First-principles data

When an anatase TiO₂ supercell of 8 formula units with 1 Sc substituting for Ti and 1 F for O (lowest arrangement found, stress-free, space group Cmm2, the ideal anatase cell's axes a ≤ b) is calculated with PBEsol on r2SCAN+rVV10 geometries (remark: not checked against measurements), the a-axis Born effective charge averaged over the O atoms is -2.88 e, the mean Born effective charge Z*_bb of O is -3.28 e, the mean Born effective charge Z*_cc of O is -2.80 e, the a-axis Born effective charge averaged over the F atoms is -3.21 e, the mean Born effective charge Z*_bb of F is -0.81 e and the mean Born effective charge Z*_cc of F is -1.17 e.
We ran PBEsol on r2SCAN+rVV10 geometries on TiO₂ in the rutile structure with Y on 2 of the Ti sites and 1 O site left vacant in 8 formula units ((101) film strained to lattice-match RuO₂, minimum-energy configuration among those sampled, P1 space group, ideal rutile coordinate system) (remark: not checked against measurements; the rutile cell is partly reconstructed) and found that its a-axis Born effective charge averaged over the O atoms is -2.64 e, its mean Born effective charge Z*_bb of O is -2.63 e and its mean Born effective charge Z*_cc of O is -2.89 e.
We ran PBEsol on r2SCAN+rVV10 geometries on rutile TiO2 with 1 Si for Ti in 8 formula units ((101) film clamped to the lattice of MoO2, space group P1, the ideal rutile cell's axes) (remark: not checked against measurements) and found that its a-axis Born effective charge averaged over the O atoms is -2.39 e, its mean Born effective charge Z*_bb of O is -2.51 e and its mean Born effective charge Z*_cc of O is -3.44 e.
We ran PBEsol on r2SCAN+rVV10 geometries on TiO₂ (anatase, 8 f.u. cell, 7 Ge in place of Ti) (P4̄2m, one SQS, σ_ij = 0, ideal anatase frame with a ≤ b) (remark: not checked against measurements) and found that its a-axis Born effective charge averaged over the O atoms is -2.21 e, its mean Born effective charge Z*_bb of O is -2.21 e and its mean Born effective charge Z*_cc of O is -2.07 e.
We ran PBEsol on r2SCAN+rVV10 geometries on anatase-phase TiO₂ with 1 B substituted for Ti and 1 H inserted interstitially in a cell of 8 formula units (lowest-energy config. found, stress σ = 0, s.g. P1, ideal anatase axes a ≤ b) (remark: not checked against measurements) and found that its a-axis Born effective charge averaged over the O atoms is -2.85 e, its mean Born effective charge Z*_bb of O is -2.98 e, its mean Born effective charge Z*_cc of O is -2.53 e, its a-axis Born effective charge averaged over the H atoms is 0.94 e, its mean Born effective charge Z*_bb of H is 0.97 e and its mean Born effective charge Z*_cc of H is 0.54 e.
We ran PBEsol on r2SCAN+rVV10 geometries on the layered Ruddlesden-Popper perovskite Ba₂ZrO₄ (sp. gr. I4/mmm, zero external stress, indexed on the ideal Ruddlesden-Popper cell, b ≥ a) (remark: not checked against measurements; functionals give different space groups) and found that its a-axis Born effective charge averaged over the O atoms is -2.75 e, its mean Born effective charge Z*_bb of O is -2.75 e and its mean Born effective charge Z*_cc of O is -2.80 e.
When B1 MgO with 4 substitutional Be on the Mg sublattice per 16-formula-unit supercell (1 SQS cell, (111) film, biax. strain -1%, sp. gr. P1, a_pc ≤ b_pc ≤ c_pc) is calculated with PBEsol on r2SCAN+rVV10 geometries (remark: not checked against measurements; for one orientation of the dopants), the a-axis Born effective charge averaged over the O atoms is -1.94 e, the mean Born effective charge Z*_bb of O is -1.95 e and the mean Born effective charge Z*_cc of O is -1.94 e.
We ran PBEsol on r2SCAN+rVV10 geometries on a (001) superlattice of rutile TiO2 and HfO2 (1 and 3 cation planes in turn, stress-free, space group Cmmm, the ideal rutile cell's axes a ≤ b) (remark: not checked against measurements) and found that its a-axis Born effective charge averaged over the O atoms is -2.81 e, its mean Born effective charge Z*_bb of O is -2.81 e and its mean Born effective charge Z*_cc of O is -3.27 e.
When a (110) superlattice of rock-salt MgO and BeO (1 and 1 cation planes in turn, stress-free, space group P21, pseudocubic axes a ≤ b) is calculated with PBEsol on r2SCAN+rVV10 geometries (remark: not checked against measurements; the rock-salt cell is probably only metastable), the a-axis Born effective charge averaged over the O atoms is -1.92 e, the mean Born effective charge Z*_bb of O is -1.76 e and the mean Born effective charge Z*_cc of O is -1.89 e.
When the perovskite polymorph of BaZrO₃ ((110) film at +2% biaxial strain, space group Ibam, pseudocubic axes a ≤ b) is calculated with PBEsol on r2SCAN+rVV10 geometries (remark: not checked against measurements), the a-axis Born effective charge averaged over the O atoms is -2.97 e, the mean Born effective charge Z*_bb of O is -2.97 e and the mean Born effective charge Z*_cc of O is -2.91 e.
We ran PBEsol on r2SCAN+rVV10 geometries on the layered Ruddlesden-Popper perovskite Ca₃Zr₂O₇ ((001) film at -2% biaxial strain, space group Cmc21, the ideal Ruddlesden-Popper cell's axes a ≤ b) (remark: not checked against measurements) and found that its a-axis Born effective charge averaged over the O atoms is -2.67 e, its mean Born effective charge Z*_bb of O is -2.67 e and its mean Born effective charge Z*_cc of O is -2.55 e.
When Ruddlesden-Popper Ca2ZrO4 ((001) film at 0% biaxial strain, space group Pbca, the ideal Ruddlesden-Popper cell's axes a ≤ b) is calculated with PBEsol on r2SCAN+rVV10 geometries (remark: not checked against measurements), the a-axis Born effective charge averaged over the O atoms is -2.58 e, the mean Born effective charge Z*_bb of O is -2.58 e and the mean Born effective charge Z*_cc of O is -2.47 e.